Simulation summary

Q: What does GGA-PBE give for Al4P3N in P-43m?
A: The calculated smallest direct gap is 0.611 eV.

Task: estimate the GGA-PBEsol result for MnCr2B2 in P4/mbm (using the W2MnB2 cell parameters).
Answer: density of states within about 0.2 eV of the Fermi level 0.674 states/eV per atom, spin polarisation near the Fermi level 11.54 % and largest spin moment on one atom 2.412 μB